Computed values

Calculations on a boron-for-oxygen substitution in anatase titanium dioxide in I41/amd with r2SCAN meta-GGA yield a distance from the B atom to its nearest neighbour, O (charge +5) of 1.36 Å and a displacement of the B atom from the lattice site (charge +5) of 2.32 Å.

With r²SCAN+rVV10, we obtain for the reaction HF(g) → F(surface) + 1/2 H2(g) on initially bare Ru(0001), after adsorbing 11.9 F per nm² (0.76 nm² cell) (remark: this method missed its lab check) a mean reaction energy (from zero up to this coverage) of -0.35 eV.

With RPBE + defect scattering theory, we obtain for Hf on Al's site in HfAl in Cmcm (remark: not checked against measurements) a residual resistivity in the dilute limit (averaged over directions) of 32.9 μΩ cm per at.%.

With ωB97M-V//ωB97X-D3(BJ), we obtain for gaseous GeH2I (name: iodogermyl radical) a Ge 4p share of the extra electron's orbital in the relaxed anion of 48 %, a I 5p share of the extra electron's orbital in the relaxed anion of 21 %, a Ge 4s share of the extra electron's orbital in the relaxed anion of 18 %, a H 1s share of the extra electron's orbital in the relaxed anion of 11 % and a root-mean-square radius of the extra electron's orbital in the relaxed anion of 2.1 Å.

Calculations on a surface Ni atom (bonded to H and 4 Si; 0.2 Å above the adsorbate-free surface's top heavy atom) beside intact adsorbed SiHMe3 on pristine (010) facet of Pnma NiSi (smallest lattice constant b) (adsorbate coverage of 0.89 per nm²) with RPBE ΔSCF on r²SCAN+rVV10 geometries (remark: its lab check passed, but had no case like this; the thin slab distorts; the surface is metastable, as it has a lower form; its calibration, in a metal, may not carry over) yield a core-level Ni 2p3/2 binding energy (from the Fermi level, calibrated to one measured line) of 853.04 eV.

With r²SCAN+rVV10//rev-vdW-DF2, we obtain for the reaction between adsorbed cyclopentadienyl and an adsorbed oxygen atom on rhodium (111) giving cyclo[CCHCHCHCH] and OH (both adsorbed) (remark: the same calculation in rev-vdW-DF2 missed its lab check; the slab's lower magnetic state isn't used) an activation barrier from the separately adsorbed reactants of 1.82 eV.

Calculations on initially clean monoclinic HfO2(-111) with 6.9 HCl per nm² adsorbed (lateral cell area of 1.31 nm²) with r²SCAN+rVV10 (remark: a rebuilt layer, which a real surface needn't reach; from a provisional projection) yield a mean ICOHP of the intact back bonds to Hf before the modification (surface O bonded to 1 H of the added atoms) of -4.46 eV and a mean ICOHP of the intact back bonds to Hf after the modification (surface O bonded to 1 H of the added atoms) of -3.38 eV.

With DFT-LDA, we obtain for monoclinic (P21/c) ZrO2 with Gd on 6.25% of the cation sites and compensating vacancies on 1.56% of the O sites (clamped to the polar phase's (001) plane at +3% biaxial strain, in its own lowest orientation, one quasi-random Zr30Gd2O63 cell) (remark: not checked against measurements) a mean static permittivity (at fixed strain) of 19.5, a static permittivity normal to the film (at fixed strain, with its long axis in the film's plane and its twofold axis in the film's plane) of 21.3, a mean optical permittivity of 5.18, a lowest principal static permittivity (at fixed strain) of 16.9, a middle principal static permittivity (at fixed strain) of 20.2 and a highest principal static permittivity (at fixed strain) of 21.4.

With DFT-LDA, we obtain for a rutile TiO2 supercell (8 formula units) with 1 Al and 1 Ta substituting for Ti atoms (SnO2-clamped (110) epitaxial film, most stable arrangement identified, space group Cm, ideal rutile axis convention with a ≤ b) (remark: not checked against measurements; functionals give different space groups; for one orientation of the dopants; undoped rutile TiO2 comes out much too soft; includes local shifts around the defects) a mean polar displacement of Ti along a of 0.067 Å, a mean polar displacement of Ti along b of 0.067 Å and a mean polar displacement of Ti along c of 0.259 Å.

With r2SCAN meta-GGA, we obtain for an H atom (of a hydroxyl; nearest O at 0.970 and 2.24 Å; its O has In at 2.26 Å (which has 6 O), In at 2.30 Å (6 O), In at 2.46 Å (6 O)) at interstitial H (charge -1; as a hydroxyl; nearest metals In at 2.5 Å, In at 2.7 Å, Zn at 2.7 Å, In at 2.7 Å and In at 2.9 Å) in InGaZnO4 in a low-density amorphous state at 5.53 g/cm³ (remark: such values missed their lab check, which had only other elements; a learned potential made the glass; metals trap two of the electrons, and in HSE06 such forms are almost never as stable as charge +1; includes a lasting rearrangement of the glass) a quadrupole coupling C_Q of ²H of 0.288 MHz and a field-gradient asymmetry η of 0.06.

Calculations on CH4 adsorbed on the clean m-ZrO2(-111) surface (molecularly adsorbed at 0.75 per nm²) with RPA+rSE@PBEsol//r²SCAN+rVV10 (remark: not checked against measurements) yield an adsorption energy (negative if bound) of -0.28 eV.

With r2SCAN meta-GGA, we obtain for copper at the coincidence-lattice interface of molybdenum (110) with the tantalum-terminated (0001) face of WC-type TaN (one impurity atom per 1.05 nm², near-coincidence match of 15:14 surface cells, in-plane rotation 0.4°, misfit accommodated by straining TaN 1.4% and -0.7%) (remark: not checked against measurements; an idealized interface, with no sites tried inside the TaN; the host has moments that may be an artifact) a free-surface segregation energy from a substitutional site in bulk Mo (negative if bound) (solute on the Mo fracture surface) of -0.89 eV.

Calculations on a surface O atom (bonded to Si, and to Hf of the adsorbate; accepting an H bond from N; 0.1 Å above the adsorbate-free surface's top heavy atom) beside reacted Hf(NMe2)4 (turned into C8H25HfN4 (with H from the slab, on O)) on β-Si3N4(0001) (6.0 OH/nm², 6.0 NH/nm²) (adsorbate coverage of 0.67 per nm²) with HSE06 ΔSCF on r²SCAN+rVV10 geometries (remark: its lab check passed, but had no case like this; the surface is metastable, as it has a lower form; other products may be lower) yield a core-level O 1s binding energy (from the vacuum level of the adsorbate-free surface, calibrated to one measured line) of 535.73 eV.

With DFT (PBEsol), we obtain for Zr-doped Sr3Ti2O7 (Ruddlesden-Popper phase, 2 Ti replaced per 2 formula units) (lowest arrangement found, stress-free, space group P21, the ideal Ruddlesden-Popper cell's axes a ≤ b) (remark: not checked against measurements) a lattice constant a of 4.007 Å, a lattice constant b of 4.007 Å, a lattice constant c of 20.417 Å, a volume per formula unit of 163.87 Å³, a mean bond angle at the anions that join octahedra of 167.0 degrees and a largest deviation of a cell angle from 90° of 0.6 degrees.

Calculations on O vacancy in the vicinity of the a-InGaZn4O7/a-Al2O3 interface (at a depth of 6.7 Å in amorphous InGaZn4O7 from interface 2, with 1 Ga, 1 In and 1 Zn nearest neighbors) with HSE06 hybrid DFT (remark: one site in one model; a metastable level; the glass itself may hold the carrier; not converged with the cell's size; a lower structure may be missing; this method missed its lab check) yield a vertical level above valence band of amorphous InGaZn4O7 (charge +2 to +1) of 2.81 eV, a relaxation energy after the vertical transition (charge +2 to +1) of 0.72 eV, a vertical level above valence band of amorphous InGaZn4O7 (charge +1 to +2) of 1.00 eV, a relaxation energy after the vertical transition (charge +1 to +2) of 1.09 eV and a mass-weighted displacement ΔQ between the charge states (+2/+1) of 5.4 amu^½ Å.

Calculations on the aqueous conversion of [Zn(C3H2O4)2(H2O)]²⁻ (trigonal bipyramidal, singlet, ligand bound by 4 carboxyl O) to [Zn(C3H2O4)2]²⁻ (tetrahedral, singlet, ligand bound by 4 carboxyl O) (balanced by liquid water; ligand, in any protonation state: malonate) with r²SCAN-D4/SMD//B3LYP-D4 with no outer waters (remark: not checked against measurements) yield a standard Gibbs energy change at 25 °C of 0.3 kJ/mol.

With BEEF-vdW on rev-vdW-DF2 geometries, we obtain for an ordered monolayer of the silanetriol C8H20O3Si (O-H* + R-Si(OH)3 → O-Si(OH)2R* + H2O, R = octyl) on OH-terminated α-quartz SiO2(0001) with 9.7 geminal OH groups per nm² (remark: this kind of calculation missed its lab check; the silanes aren't cross-linked) a packing density with the lowest energy per molecule (out of 3.25 and 4.87) of 4.87 molecules/nm².

With ωB97M-V//ωB97X-D3(BJ), we obtain for gaseous V(OH)4 (name: tetrahydroxovanadium) a V 3d share of the extra electron's orbital in the relaxed anion of 70 %, a O 2p share of the extra electron's orbital in the relaxed anion of 24 %, a share of the extra electron's orbital in the relaxed anion that lies outside the free atoms' occupied shells of 5 % and a root-mean-square radius of the extra electron's orbital in the relaxed anion of 1.2 Å.

With r²SCAN+rVV10, we obtain for Zn-Ti co-doped wurtzite GaN with 8.33% Zn and 8.33% Ti on the cation sites ((0001) thin film under +2% biaxial strain, one quasirandom Ga40Zn4Ti4N48 supercell, monodomain state) (remark: not checked against measurements) a piezoelectric constant e33 of 1.24 C/m², a piezoelectric constant e31 of -0.22 C/m², a piezoelectric constant e15 of -0.15 C/m² and a piezoelectric constant e31,f of a clamped film of -0.60 C/m².

Calculations on an ordered alloy with Sb on 1 of 4 As sites in gallium arsenide (GaAs) in F-43m (Ga4As3Sb (P-43m), uncharged cell, stretched in the [111] direction with all other strains free to relax) with r2SCAN meta-GGA yield a transverse strain (along [1-10], at 1% tensile strain) of -0.2 %, a transverse strain (along [1-10], at 2.5% tensile strain) of -0.4 %, a transverse strain (along [1-10], at 5% tensile strain) of -0.7 %, a transverse strain (along [1-10], at 7.5% tensile strain) of -1.0 %, a transverse strain (along [1-10], at 10% tensile strain) of -1.2 % and a transverse strain (along [1-10], at 12.5% tensile strain) of -1.4 %.

Calculations on the oxygen self-interstitial complexed with an aluminum-for-gallium substitution in beta-gallium oxide (charge +1, spin 1/2, on the Ga site with 6 O at a mean 2.00 Å, about C1 symmetry, nucleus: O with 1 O at 1.31 Å and 2 Ga at 2.06 Å, part of the defect, 1.31 Å from the atom with the most spin) with HSE06 hybrid DFT yield a principal ¹⁷O hyperfine value (smallest in size) of 30.5 MHz, a principal ¹⁷O hyperfine value (middle in size) of 34.6 MHz, a principal ¹⁷O hyperfine value (largest in size) of -194 MHz and a core-polarization part of the isotropic ¹⁷O hyperfine coupling of 62.0 MHz.

With rev-vdW-DF2//r²SCAN+rVV10, we obtain for the reaction Mo(C6H6)2 → Mo(C6H6)* + C6H6 on H-terminated Si(100)-(2×1), one H per surface dimer atom (lateral cell area: 1.18 nm²) (remark: r2SCAN+rVV10 missed its lab check on barriers; a lower path may exist; a structure isn't fully relaxed; other bonds change too; the saddle covers only part of the step) a transition-state energy (relative to the separated reactants) of 1.01 eV.

With HSE06 on r²SCAN geometries, we obtain for a Ga atom (bonded to 4 O at 1.80 to 1.86 Å) in non-crystalline In-Ga oxide of metal composition In:Ga = 1:2 (melt-quench model no. 1, without defects) (remark: such values missed their lab check; a learned potential made the glass) a quadrupole coupling C_Q of ⁷¹Ga of 20.2 MHz.

Calculations on Sb on Al's site in alpha-Al2O3 in R-3c (net spin 1 μB at charge +1 and 0 μB at charge 0) with DD-r²SCAN (remark: one charge is never the lowest (negative U)) yield a mass-weighted displacement ΔQ between the charge states (+1/0) of 1.96 amu^½ Å and a largest displacement of an atom between the charge states (+1/0) of 0.14 Å.